DFT results

OFR2 predicts that hexagonal V4ZnAlC2 (P-6m2) (under uniaxial strain of +3% in the [1-100] direction, other dimensions fixed) has a density of states within about 0.2 eV of the Fermi level of 0.598 states/eV per atom.